1. HfZrO4 (space group Cmmm), Ca on Hf's site: r2SCAN with HSE06 band edges + a polaron self-interaction correction (remark: such peaks were too low in GaN) photoluminescence peak energy for radiative recombination of a conduction-band electron with the defect in charge state -1 3.09 eV
2. α-cristobalite SiO2(101) with 4.9 single silanols per nm², band of the antisymmetric Hf-Cl stretch of Cl bonded to Hf (one mode per cell) at the reacting site before the step O-HfCl3* + iPrOH → O-HfCl2(OiPr)* + HCl (earlier: HfCl4 binds at O-H and loses Cl as HCl), 1.6 nm² cell: GGA-PBEsol (remark: not checked against measurements; less sure, as it couples to atoms that were held) IR intensity per cell with the field normal to the surface 4.8 km/mol